rhombohedral CdTiO3 [#161] was studied in r2SCAN, where its lowest optical phonon at the zone centre (negative if imaginary) equals 99.10 cm⁻¹, its mean electronic relative permittivity equals 5.676, its long-wavelength refractive index (mean over directions) equals 2.382 and its birefringence (extraordinary less ordinary index) equals -0.161.